tetragonal FeO (iron oxide) [I-4m2, tetragonal], at 6 gigapascals | MS2 | net magnetization: 0.0 Bohr magnetons per atom